SnSiC2 (P-4m2)
functional: r2SCAN
E_mix (ref. SiC and SnC, both F-43m): 117.5 meV per atom

Sn3SiC4 (P-43m)
functional: PBEsol
remark: doubtful: it includes the strain energy of another functional's geometry
E_mix (ref. SiC and SnC, both F-43m): 62.62 meV per atom